DFT results

LAK on r²SCAN geometries gives an H atom (neighbours Ga at 1.67 Å (which has 4 O), Ga at 1.73 Å (3 O); nearest O at 2.56 and 2.62 Å) at an O vacancy holding one H (charge -1; as H on metal; the missing O was bonded to 1 In and 2 Ga; nearest metals Ga at 1.7 Å, Ga at 1.8 Å, In at 2.5 Å, Ga at 3.4 Å and Zn at 3.4 Å) in InGaZnO4 quenched into the amorphous state at 270 K ps⁻¹ (remark: such values missed their lab check, which had only other elements; a learned potential made the glass; metals trap two of the electrons, and in HSE06 such forms are almost never as stable as charge +1; includes a lasting rearrangement of the glass) a ²H quadrupolar coupling constant (C_Q) of 0.103 MHz and a η_Q of 0.04.